First-principles data

At the GGA-PBE level, a neutral nickel vacancy (VNi) (next to 1 Co, 4 Fe and 7 Pt) in Fe3CoPt5Ni3 [P2/m] (simulation box of 24 atoms) shows an average nearest-neighbor outward relaxation at the defect site of -0.015 Å and a max. displacement of host atoms of 0.036 Å.

According to GGA-PBEsol, a neutral silicon vacancy (VSi) (site 3 of 4) in GeSi2N4 [Pm] (simulation box of 28 atoms) has an average nearest-neighbor outward relaxation at the defect site of 0.117 Å and a max. displacement of host atoms of 0.166 Å.

According to GGA-PBEsol, neutral antisite indium on the aluminum sublattice (InAl) in ordered In0.5GaAl0.5O3 [R3] (simulation box of 40 atoms) has an average nearest-neighbor outward relaxation at the defect site of 0.168 Å and a max. displacement of host atoms of 0.226 Å.

At the GGA-PBEsol level, neutral antisite zinc on the silicon sublattice (ZnSi) in zinc silicon arsenide [I2_12_12_1] (-1% biaxial epitaxial strain on (100) (ordered-phase indexing), 32-atom simulation cell) shows an average nearest-neighbor outward relaxation at the defect site of 0.046 Å and a max. displacement of host atoms of 0.105 Å.

At the r²SCAN level, a neutral cadmium vacancy (VCd) (site 2 of 2) in MgCd2Hg3Te6 [P3m1] (simulation box of 36 atoms) shows an average nearest-neighbor outward relaxation at the defect site of -0.240 Å and a max. displacement of host atoms of 0.334 Å.

At the GGA-PBE level, a neutral zirconium vacancy (VZr) (site 2 of 2) in ordered Hf0.25Zr0.75O2 [Pmm2] (simulation box of 24 atoms) shows an average nearest-neighbor outward relaxation at the defect site of 0.157 Å and a max. displacement of host atoms of 0.241 Å.

At the GGA-PBE level, a neutral Ta vacancy (site 1 of 2) in LaYTa2O8 [P2] (24-atom cell) shows an average nearest-neighbor outward relaxation at the defect site of 0.207 Å and a max. displacement of host atoms of 0.402 Å.

According to GGA-PBEsol, a neutral aluminum vacancy (VAl) (site 1 of 3) in TiAl3O6 [R3] (simulation box of 40 atoms) has an average nearest-neighbor outward relaxation at the defect site of 0.168 Å and a max. displacement of host atoms of 0.324 Å.

At the DFT-LDA level, a neutral germanium vacancy (VGe) in LaCo2Ge [R-3m] (simulation box of 32 atoms) shows an average nearest-neighbor outward relaxation at the defect site of -0.155 Å and a max. displacement of host atoms of 0.184 Å.

At the GGA-PBE level, neutral antisite phosphorus on the aluminum sublattice (PAl) (site 2 of 5) in ordered AlP0.8As0.2 [R3m] (simulation box of 70 atoms) shows an average nearest-neighbor outward relaxation at the defect site of 0.060 Å and a max. displacement of host atoms of 0.190 Å.

At the r²SCAN level, a neutral titanium vacancy (VTi) in TiNbAlC [P-3m1] (simulation box of 32 atoms) shows an average nearest-neighbor outward relaxation at the defect site of 0.090 Å and a max. displacement of host atoms of 0.090 Å.

At the r²SCAN level, a neutral magnesium vacancy (VMg) in ordered Mg0.5Cd0.5S [P3m1] (simulation box of 36 atoms) shows an average nearest-neighbor outward relaxation at the defect site of 0.066 Å and a max. displacement of host atoms of 0.132 Å.